Calculated properties

La2IrRu2Ni in C2/m, no. 12 / optPBE-vdW / density of states within about 0.2 eV of the Fermi energy: 0.868 states/eV per atom
CdI2-type platinum diselenide / DFT (PBEsol) / R at 589 nm: 57.82 % / n at 589 nm: 3.718 / optical extinction coefficient at a wavelength of 589 nm: 3.605 / n at 193 nm: 1.617 / optical extinction coefficient at a wavelength of 193 nm: 1.693
Zr3O in P6322, no. 182 / MN12-SX / computed VBM–CBM gap: 0.00 eV
WMo2VSe8 in P3m1, no. 156 / rVV10 / frequency of the lowest Γ-point optical mode (negative values denote imaginary frequencies): 14.90 1/cm
Y2Ir2Co in Immm, at 10 GPa / N12 / volume per atom: 17.6 Å3/atom
VFe2 in Fd-3m, no. 227 / MACE-MPA-0 (machine-learned potential) / frequency of the lowest Γ-point optical mode (negative values denote imaginary frequencies): 81.96 1/cm
Na2BaMnP2O8 in P-3m1, no. 164 / r²SCAN50 / computed VBM–CBM gap: 9.33 eV
BaAu2SiS3Se in C2, no. 5, C2 order with 50% unlike pairs / HSE06 hybrid DFT / energy difference ΔE with respect to the P1 arrangement having 50% dissimilar-atom pairs: -0.628 meV atom⁻¹
NaCaLuF6 in P3 / PET-MAD-S 1.6 (machine-learned potential) / C44: 53.57 GPa / isotropic Poisson ratio (VRH): 0.264 / vL (polycrystal): 5.238 km/s / transverse elastic wave velocity in the polycrystal: 2.964 km/s / elastic Debye temperature θD: 431.3 K
VRuCrPt in Pmmm, no. 47 / MACE-MPA-0 (machine-learned potential) / formation energy: -0.25 eV atom⁻¹
Ag2Al5 in C2/m, no. 12 / DFT (PBEsol) / elastic Debye temperature θD: 310.3 K
GaPdMn2N in P4/mmm, no. 123 / PET-OMat-S (machine-learned potential) (remark: not the ground state; without LO-TO splitting) / maximum zone-center phonon frequency (no LO-TO splitting): 646 1/cm
Sc6UO12 in R-3, no. 148 / PBEsol+U / volume per atom: 11.7 Å3/atom
C8H4As2 in P21/c, no. 14, at 4 GPa / rVV10 (remark: doubtful: the cell isn't fully relaxed; without LO-TO splitting) / maximum zone-center phonon frequency (no LO-TO splitting): 3113 1/cm
C8H4Cl2N2 in C2/c, no. 15, at 4 GPa / DFT-LDA / conduction-band effective mass: 2.61 m_0
Sr4Al2Ge2BiAs in Pm, no. 6 / HSE06 hybrid DFT (remark: doubtful: it includes the strain energy of another functional's geometry) / formation energy: -0.63 eV atom⁻¹
Ti4GaSiC2 in P-6m2, no. 187, on the lattice of Ti4CdSiC2 / r2SCAN meta-GGA / computed VBM–CBM gap: 0.00 eV
CaCuBi in P63mc, no. 186 / r2SCAN meta-GGA (remark: doubtful: it relaxed to a cell whose proportions differ from the given one's by over 8%) / volume per atom: 24.9 Å3/atom
Al3Te4 in C2/m / PET-OMat-S (machine-learned potential) / frequency of the lowest Γ-point optical mode (negative values denote imaginary frequencies): 57.55 1/cm
RuIr4Ni in Amm2, no. 38 / DFT (PBEsol) / density of states within about 0.2 eV of the Fermi energy: 1.300 states/eV per atom
V2MoSi5C8 in R3m, no. 160 / PET-OMAD-S (machine-learned potential) / C44: 67.23 GPa / isotropic Poisson ratio (VRH): 0.295 / vL (polycrystal): 9.075 km/s / transverse elastic wave velocity in the polycrystal: 4.892 km/s / elastic Debye temperature θD: 733.9 K
CaNb2S6 in C2/m, no. 12 / MACE-MPA-0 (machine-learned potential) (remark: without LO-TO splitting) / maximum zone-center phonon frequency (no LO-TO splitting): 408 1/cm
NaScS2 in P63/mmc / PET-OMAD-S (machine-learned potential) / C44: 20.55 GPa / isotropic Poisson ratio (VRH): 0.263 / vL (polycrystal): 5.776 km/s / transverse elastic wave velocity in the polycrystal: 3.275 km/s / elastic Debye temperature θD: 400.3 K
ZrCu4Mg in F-43m / DFT-LDA / formation energy: -0.17 eV atom⁻¹
SrP in P63/mmc, started as NiAs type / DFT (PBEsol) / computed VBM–CBM gap: 0.00 eV
ordered Cs0.5K0.5CaAs in P4mm, no. 99 / PET-OMat-S (machine-learned potential) / formation energy: -0.85 eV atom⁻¹
Li2CdTe2 in P21/m, at 0.5 GPa / r²SCAN+rVV10 / computed minimum direct energy gap: 0.874 eV
Ti4AlSnC2 in P-6m2, no. 187 / DFT-LDA / volume per atom: 13.7 Å3/atom
MgInFeCl6 in P312, no. 149 / r2SCAN meta-GGA / magnetic moment per atom: 0.45 μ_B/atom
bismuth niobate in P2/c, no. 13 / HSE06 hybrid DFT / ⟨dNN⟩ (Bi site, 6-fold coordination): 2.377 Å
Ag2CuPS4 in I-42m / r2SCAN meta-GGA / volume per atom: 19.9 Å3/atom
CaVF5 in Immm, no. 71 / SevenNet-0 (machine-learned potential) (remark: not the ground state) / bulk modulus B: 69 GPa